Calculated properties

CaCuN (P42/mmc), Si on N's site; HSE06 (remark: further charges may be stable); (0/1-) charge transition level above the VBM 0.96 eV; (0/1-) charge transition level below the CBM 0.43 eV
Ruddlesden-Popper F7K3Zn2, interstitial zinc; r2SCAN with HSE06 band edges (remark: further charges may be stable); (2+/0) charge transition level above the VBM 4.28 eV; (2+/0) charge transition level below the CBM 2.35 eV
monoclinic BNa3P2 (P21/c), nickel atom occupying a sodium lattice site, at (0.26, 0.71, 0.18) on a 4e lattice site; r2SCAN with HSE06 band edges; (1+/0) charge transition level above the VBM 0.79 eV; (1+/0) charge transition level below the CBM 1.81 eV; (0/1-) charge transition level above the VBM 1.61 eV; (0/1-) charge transition level below the CBM 0.99 eV
Ga2Te3 (Cc), interstitial Te; HSE06; (2+/0) charge transition level above the VBM 0.15 eV; (2+/0) charge transition level below the CBM 1.20 eV
LaB3O6 (C2/c), C on O's site, site 8f at 0.1 0.31 0.99; r2SCAN with HSE06 band edges; (4+/2+) charge transition level above the VBM 1.45 eV; (4+/2+) charge transition level below the CBM 5.95 eV; (2+/1+) charge transition level above the VBM 2.85 eV; (2+/1+) charge transition level below the CBM 4.55 eV; (1-/2-) charge transition level above the VBM 4.06 eV; (1-/2-) charge transition level below the CBM 3.34 eV
orthorhombic AlBCaO4 (Ccc2), silicon atom occupying a boron lattice site; DD-RSH-CAM (remark: further charges may be stable); (1+/1-) charge transition level above the VBM 7.08 eV; (1+/1-) charge transition level below the CBM 2.16 eV
monoclinic CCsLiN2 (P2/c), hydrogen interstitial; DD-RSH-CAM; (1+/1-) charge transition level above the VBM 3.19 eV; (1+/1-) charge transition level below the CBM 2.27 eV
wurtzite CdSe (P63mc), lithium atom occupying a cadmium lattice site; r2SCAN+rVV10 with HSE06 band edges; (0/1-) charge transition level above the VBM 0.10 eV; (0/1-) charge transition level below the CBM 1.49 eV; vs experiment: CdSe (P63mc): defect level above the valence band 0.109 eV (for Li, acceptor)